DFT results

r2SCAN+rVV10 predicts that a vacuum-separated HfO2 (001) slab containing 2 cation planes and constructed from the non-centrosymmetric orthorhombic structure (space group Pca2_1) (P along [001], double-sided H2O adsorption (2 per face) with 1 H⁺ removed at P+ and re-adsorbed at P−, all per 26 Å² cell) (remark: not checked against measurements) has a relative change in interlayer spacing from the bulk value for cation layers 1 and 2 (layer 1 at the positive face of the polarisation) of -0.8 %.